First-principles data

## Cu4GaTe5 in R3m, (11-20) face, 8.3 Å thick
r2SCAN meta-GGA results
surface energy γ: 0.39 J m-2

## K4ZnSb2 in R-3m, (11-20) surface, 5.9 Å film
HSE06 hybrid DFT results
surface energy γ: 0.21 J m-2

## CdZn2S3 in P31m, (10-10) face, 11.7 Å thick
r2SCAN meta-GGA results
surface energy γ: 0.44 J m-2

## Tl2Cu2HfS4 in C2/m, (010) surface, 7.4 Å film
N12 results
remark: doubtful: it includes the strain energy of another functional's geometry
surface energy γ: 0.28 J m-2